DFT results

| Formula | Space group | Theory | Result |
|---|---|---|---|
| BaCaZr2O6 | Amm2 | DFT (LDA) | crystal density 5.388 g cm⁻³; average nearest-neighbour interatomic distance 2.134 angstrom; cell parameter a 8.205 angstrom; cell parameter along the b axis 5.795 angstrom; c 5.909 angstrom; mean bond length between the Ca site and its 11 nearest neighbours 2.852 angstrom |
| Ni4GeSi | P-6m2 | DFT-PBEsol | crystal density 8.432 g cm⁻³; average nearest-neighbour interatomic distance 2.322 angstrom; cell parameter a 3.921 angstrom; c 4.963 angstrom; mean distance between the Ni site and its first-shell neighbors 2.514 angstrom |
| ReSSe | P-3m1 | PBE+D3(BJ) | crystal density 9.209 g cm⁻³; average nearest-neighbour interatomic distance 2.433 angstrom; cell parameter a 3.142 angstrom; mean bond length between the Re site and its 6 nearest neighbours 2.470 angstrom |
| ordered AlSe0.75S0.25 | P-6m2 | PBE+D3(BJ) | crystal density 3.301 g cm⁻³; average nearest-neighbour interatomic distance 2.418 angstrom; cell parameter a 3.684 angstrom; mean bond length between the Al site and its 4 nearest neighbours 2.454 angstrom |
| Ga2AsBi | R3m | DFT-PBE | crystal density 6.157 g cm⁻³; average nearest-neighbour interatomic distance 2.572 angstrom; cell parameter a 4.310 angstrom; c 21.29 angstrom; mean bond length between the Bi site and its 4 nearest neighbours 2.731 angstrom |
| ThCdSe3 | Cmcm | DFT-PBEsol | crystal density 7.718 g cm⁻³; average nearest-neighbour interatomic distance 2.801 angstrom; cell parameter a 4.079 angstrom; cell parameter along the b axis 13.33 angstrom; c 9.201 angstrom; mean bond length between the Cd site and its 6 nearest neighbours 2.817 angstrom |
| InYAlN3 | Cm | DFT-PBE | crystal density 5.148 g cm⁻³; average nearest-neighbour interatomic distance 2.037 angstrom; cell parameter a 12.59 angstrom; cell parameter along the b axis 3.491 angstrom; c 8.142 angstrom; conventional-cell β 100.5 ° |
| IrCu2Ni | P3m1 | DFT-PBE | crystal density 12.38 g cm⁻³; average nearest-neighbour interatomic distance 2.552 angstrom; cell parameter a 2.635 angstrom; c 16.86 angstrom; mean bond length between the Cu site and its 12 nearest neighbours 2.621 angstrom |